According to EAM (force field), Ag$_{3}$Cu (R-3m) has a min. optical phonon freq. at Γ (imag. as negative) of 29.48 cm^-1. According to EAM (force field), Co$_{3}$NiCu$_{2}$ (P-6m2) has a min. optical phonon freq. at Γ (imag. as negative) of 61.14 cm^-1. At the MACE-MPA-0 (machine-learned potential) level, ZrSi$_{2}$O$_{6}$ (C2/c) shows a min. optical phonon freq. at Γ (imag. as negative) of 98.77 cm^-1. According to PBEsol, TiIr$_{4}$Al$_{5}$ (P4/mmm) has a min. optical phonon freq. at Γ (imag. as negative) of 61.78 cm^-1. At the rVV10 level, SnAt$_{2}$ (P6$_{3}$mc) shows a min. optical phonon freq. at Γ (imag. as negative) of 16.48 cm^-1. At the rVV10 level, MgGe$_{2}$I$_{6}$ (C2/m) shows a min. optical phonon freq. at Γ (imag. as negative) of 36.08 cm^-1. According to PBEsol, AuAg$_{4}$Al (Cmmm) has a min. optical phonon freq. at Γ (imag. as negative) of 73.43 cm^-1. At the PET-OMat-S (machine-learned potential) level, Hf2TiNi2 (Immm) shows a min. optical phonon freq. at Γ (imag. as negative) of 81.41 cm^-1. At the PET-OMat-S (machine-learned potential) level, MoPd2Au2 (P-3m1) shows a min. optical phonon freq. at Γ (imag. as negative) of 27.40 cm^-1. According to SevenNet-0 (machine-learned potential), CaYCu$_{2}$Ga$_{4}$ (Amm2) has a min. optical phonon freq. at Γ (imag. as negative) of 69.93 cm^-1. According to SevenNet-l3i5 (machine-learned potential), Sc$_{4}$IrNi$_{2}$ (R-3m) has a min. optical phonon freq. at Γ (imag. as negative) of 37.37 cm^-1. According to PBEsol, La2Pd6Zn (P-3m1) has a min. optical phonon freq. at Γ (imag. as negative) of 79.49 cm^-1. At the MACE-MPA-0 (machine-learned potential) level, CrIr$_{5}$ (Cmmm) shows a min. optical phonon freq. at Γ (imag. as negative) of 98.94 cm^-1. At the PBEsol level, Fe4ZnGa (C2/m) shows a min. optical phonon freq. at Γ (imag. as negative) of 109.7 cm^-1. At the PBEsol level, MgZrPtAg (F-43m) shows a min. optical phonon freq. at Γ (imag. as negative) of 74.07 cm^-1. At the PBEsol level, FrK$_{2}$NbO$_{4}$ (I-42m) shows a min. optical phonon freq. at Γ (imag. as negative) of 51.03 cm^-1, an average ε$_{∞}$ of 2.958, an orientationally averaged refractive index in the long-wavelength limit of 1.720 and a birefringence (n$_{e}$ − n$_{o}$) of -0.009. According to MACE-MPA-0 (machine-learned potential), NiAgAl3 (R3m) has a min. optical phonon freq. at Γ (imag. as negative) of 67.94 cm^-1. According to rVV10, Bi2PoSe2 (R3m) has a min. optical phonon freq. at Γ (imag. as negative) of 35.67 cm^-1. According to PBEsol, Na$_{4}$GaI$_{5}$ (C2/m) has a min. optical phonon freq. at Γ (imag. as negative) of 36.74 cm^-1. At the PBEsol level, Ir2Cu3Al3 (P3m1) shows a min. optical phonon freq. at Γ (imag. as negative) of 47.16 cm^-1. According to PBEsol, CoCuAl$_{2}$ (Fm-3m) has a min. optical phonon freq. at Γ (imag. as negative) of 158.5 cm^-1. At the MACE-MPA-0 (machine-learned potential) level, InGa2Sb3 (C2221) shows a min. optical phonon freq. at Γ (imag. as negative) of 31.03 cm^-1. According to EAM (force field), WPd$_{3}$Cu$_{2}$ (P4/mmm) (remark: doubtful: it relaxed to a cell whose proportions differ from the given one's by over 8%) has a min. optical phonon freq. at Γ (imag. as negative) of 60.68 cm^-1. According to PBEsol, ZrTaRu (I4mm) has a min. optical phonon freq. at Γ (imag. as negative) of 148.6 cm^-1. At the PET-OMAD-S (machine-learned potential) level, Mg5Rh4Pd (P4/mmm) shows a min. optical phonon freq. at Γ (imag. as negative) of 68.13 cm^-1. At the PBEsol level, Cd$_{3}$ZnS$_{2}$Te$_{2}$ (P3m1) shows a min. optical phonon freq. at Γ (imag. as negative) of 23.36 cm^-1. According to LDA, CsICl$_{6}$ (R-3m) has a min. optical phonon freq. at Γ (imag. as negative) of -38.07 cm^-1. According to PBEsol, TiCu$_{2}$ (P6/mmm) has a min. optical phonon freq. at Γ (imag. as negative) of 80.67 cm^-1. At the SevenNet-l3i5 (machine-learned potential) level, GaNbO$_{4}$ (Pnc2) shows a min. optical phonon freq. at Γ (imag. as negative) of 88.47 cm^-1. According to SevenNet-0 (machine-learned potential), Ta2RuAl3 (P63/mmc) has a min. optical phonon freq. at Γ (imag. as negative) of -28.81 cm^-1. According to PBEsol, Zr$_{4}$NiGa (I422) has a min. optical phonon freq. at Γ (imag. as negative) of -37.36 cm^-1. According to MACE-MPA-0 (machine-learned potential), La$_{2}$ScTiO$_{6}$ (P2$_{1}$/c) has a min. optical phonon freq. at Γ (imag. as negative) of 80.44 cm^-1.